an AgZnGa(11-20) slab [P3m1, no. 156] (5.8 Å thin film) was studied in r²SCAN, where its work function equals 4.09 eV. Within HSE, an IrGa2(10-10) slab [P-62m, no. 189] (6.1 Å thin film) is found to have a work function of 4.82 eV. A (10-10) thin film of Y3RhGa3Sn2 (~12 Å thick, indexed on the ordered crystal's axes, outermost Sn replaced by Pb) was studied in SG4, where its work function equals 3.30 eV. Within GGA-PBEsol, a (110) thin film of Ta4Nb4Mo (film thickness ~14 Å, plane indexed on the ordered lattice) is found to have a work function of 4.70 eV. an Ag4Zn3(100) slab [I4/mmm, no. 139] (4.6 Å thin film) was studied in r²SCAN, where its work function equals 3.86 eV. Within HSE, an Au3In3Sb(10-11) slab [R-3, no. 148] (13.2 Å thin film) is found to have a work function of 4.21 eV. Within GGA-PBEsol, the (0001) surface of Ti3Mo2 [R-3m] (9.1 Å film) is found to have a work function of 3.76 eV. P_{Se} (site 2 of 2) in a sheet of ordered PtS0.5Se1.5 (1-in-12 replacement) was studied in GGA-PBEsol, where its work function equals 5.30 eV. Within r2SCAN+SOC, a Pd8Al2Sb(100) slab [C2/m, no. 12] (6.6 Å thin film) is found to have a work function of 4.57 eV. Within HSE, a neutral Ti vacancy in a sheet of TiGeTe4 (36-atom cell) (remark: doubtful: the run may have ended in a false, metastable or unconverged electronic or spin state) is found to have a work function of 4.88 eV. Within r²SCAN, a sheet of GeTiTe3 is found to have a work function of 4.85 eV. Within r²SCAN, an AgCu4Zn5(110) slab [P4/mmm, no. 123] (8.1 Å thin film) is found to have a work function of 4.55 eV. Within GGA-PBEsol, the (010) surface of Ti6TaIn5 [Cmmm] (13.1 Å film) is found to have a work function of 4.36 eV. Within MS-B86bl, a PdPtGe(100) slab [P4/nmm, no. 129] (7.7 Å thin film) is found to have a work function of 4.63 eV. Within GGA-PBEsol, the (010) surface of Pt2GeSi [Pmc21] (12.0 Å film) is found to have a work function of 4.72 eV. Within GGA-PBEsol, the (100) surface of ScIn2AlN4 [I-4] (7.2 Å film) is found to have a work function of 5.36 eV.